- ZrTeS [P3m1]: r2SCAN+rVV10 average Bader charge of Zr 1.96 e, average Bader charge of Te -0.81 e, average Bader charge of S -1.15 e
- pyrochlore Nd<sub>2</sub>Pt<sub>2</sub>O<sub>7</sub>: r2SCAN average Bader charge of Nd 2.23 e, average Bader charge of Pt 1.62 e, average Bader charge of O -1.10 e
- Ba<sub>2</sub>AlSnS<sub>5</sub> (barium aluminum tin sulfide) [Cmc2<sub>1</sub>]: r2SCAN+rVV10 average Bader charge of Ba 1.48 e, average Bader charge of Al 2.32 e, average Bader charge of Sn 1.32 e, average Bader charge of S -1.32 e
- Ba2Sr3CaMg2Si4O16 [Pm]: r2SCAN average Bader charge of Ba 1.62 e, average Bader charge of Sr 1.62 e, average Bader charge of Ca 1.64 e, average Bader charge of Mg 1.77 e, average Bader charge of Si 3.30 e, average Bader charge of O -1.65 e
- Hf<sub>4</sub>GeP<sub>7</sub> [Pm]: r2SCAN average Bader charge of Hf 1.82 e, average Bader charge of Ge -0.21 e, average Bader charge of P -1.01 e
- Ca-Ag-Zn compound CaAgZn [C2/m]: r2SCAN average Bader charge of Ca 1.38 e, average Bader charge of Ag -0.92 e, average Bader charge of Zn -0.46 e
- C<sub>13</sub>H<sub>16</sub>ClCuN<sub>3</sub>O<sub>3</sub> [P-1]: r2SCAN+rVV10 average Bader charge of N -1.34 e, average Bader charge of H 0.17 e, average Bader charge of Cu 1.12 e, average Bader charge of C 0.35 e, average Bader charge of O -1.22 e, average Bader charge of Cl -0.74 e
- In5Ga2Sn4 [C2/m]: r2SCAN average Bader charge of In 0.07 e, average Bader charge of Ga -0.09 e, average Bader charge of Sn -0.05 e
- Na<sub>3</sub>La<sub>2</sub>NpSe<sub>6</sub> (sodium lanthanum neptunium selenide) [C2/m]: r2SCAN+rVV10 average Bader charge of Na 0.86 e, average Bader charge of La 1.83 e, average Bader charge of Np 1.80 e, average Bader charge of Se -1.34 e
- Zr-Rh-Au compound Zr<sub>2</sub>RhAu [Amm2]: r2SCAN average Bader charge of Zr 1.67 e, average Bader charge of Rh -1.59 e, average Bader charge of Au -1.75 e
- NpSbTe<sub>4</sub> [C2/m]: r2SCAN+rVV10 average Bader charge of Np 1.65 e, average Bader charge of Sb 0.63 e, average Bader charge of Te -0.57 e
- TiTaB (titanium tantalum boride) [Cmcm]: r2SCAN average Bader charge of Ti 1.36 e, average Bader charge of Ta -0.16 e, average Bader charge of B -1.20 e
- As2Se2S [C2/m]: r2SCAN+rVV10 average Bader charge of As 0.68 e, average Bader charge of Se -0.37 e, average Bader charge of S -0.60 e
- La2CoPtC [P4/mmm]: r2SCAN average Bader charge of La 1.57 e, average Bader charge of Co -0.05 e, average Bader charge of Pt -1.55 e, average Bader charge of C -1.55 e
- BaY<sub>2</sub>GeN<sub>4</sub> [Cmcm]: r2SCAN average Bader charge of Ba 1.41 e, average Bader charge of Y 2.02 e, average Bader charge of Ge 1.81 e, average Bader charge of N -1.81 e
- ScBr<sub>3</sub> (scandium bromide) [R-3]: r2SCAN+rVV10 average Bader charge of Sc 1.92 e, average Bader charge of Br -0.64 e
- La3SbPN [P21/m]: r2SCAN+rVV10 average Bader charge of La 1.69 e, average Bader charge of Sb -1.70 e, average Bader charge of P -1.72 e, average Bader charge of N -1.66 e
- C8H20Br2CoN4O4 [P21/c]: r2SCAN+rVV10 average Bader charge of N -0.74 e, average Bader charge of H 0.18 e, average Bader charge of Co 1.25 e, average Bader charge of C 0.31 e, average Bader charge of O -0.77 e, average Bader charge of Br -0.66 e
- Zr-Pd-Al compound ZrPdAl<sub>2</sub> [Cmcm]: r2SCAN average Bader charge of Zr 1.42 e, average Bader charge of Pd -3.09 e, average Bader charge of Al 0.83 e
- K<sub>2</sub>PuW<sub>3</sub>O<sub>12</sub> (potassium plutonium tungsten oxide) [R-3m]: r2SCAN+U average Bader charge of K 0.92 e, average Bader charge of Pu 2.56 e, average Bader charge of W 3.26 e, average Bader charge of O -1.18 e
- Au2ZnSn [Pmmn]: r2SCAN average Bader charge of Au -0.63 e, average Bader charge of Zn 0.55 e, average Bader charge of Sn 0.72 e
- Cu<sub>2</sub>Cr<sub>3</sub>HfS<sub>8</sub> (copper chromium hafnium sulfide) [Pmna]: r2SCAN average Bader charge of Cu 0.64 e, average Bader charge of Cr 1.40 e, average Bader charge of Hf 2.23 e, average Bader charge of S -0.96 e
- BaSr3Pd8 [R3m]: r2SCAN average Bader charge of Ba 1.14 e, average Bader charge of Sr 1.33 e, average Bader charge of Pd -0.64 e
- Er<sub>3</sub>BeCrS<sub>7</sub> (erbium beryllium chromium sulfide) [P6<sub>3</sub>]: r2SCAN average Bader charge of Er 1.99 e, average Bader charge of Be 1.68 e, average Bader charge of Cr 1.35 e, average Bader charge of S -1.28 e